Calculated properties

compound; symmetry; theory; result; experiment
BaMgSn; No. 129; r²SCAN; "density 4.67 g/cm³; cohesive energy 3.02 eV/atom; states at Fermi level 0.084 per eV per atom"; -
Sc3S4; No. 65; GGA-PBEsol; "density 3.26 g/cm³; states at Fermi level 0.24 per eV per atom"; -
TaRuP; No. 216; r²SCAN; "density 10.56 g/cm³; energy above competing phases 219 meV/atom; cohesive energy 6.48 eV/atom"; -
In11S16; R-3m; GGA-PBEsol; "density 4.70 g/cm³; energy above competing phases 27 meV/atom; states at Fermi level 0.12 per eV per atom"; -
3C-SiC; No. 216; r2SCAN+rVV10; "density 3.23 g/cm³; energy above competing phases -324 meV/atom; cohesive energy 6.59 eV/atom"; density = 3.21 g/cm³ (β (3C), 293 K), cohesive energy = 1185 kJ/mol (zinc blende)
CsSbSe4; No. 2; r2SCAN+rVV10; "density 4.71 g/cm³; energy above competing phases 51 meV/atom; cohesive energy 2.91 eV/atom"; -
Cu4CdZnO8; No. 82; r²SCAN; "density 6.56 g/cm³; energy above competing phases 44 meV/atom; cohesive energy 3.77 eV/atom"; -
Ti3TaS4; No. 187; r²SCAN; "density 6.29 g/cm³; energy above competing phases 38 meV/atom; cohesive energy 5.70 eV/atom; states at Fermi level 0.48 per eV per atom"; -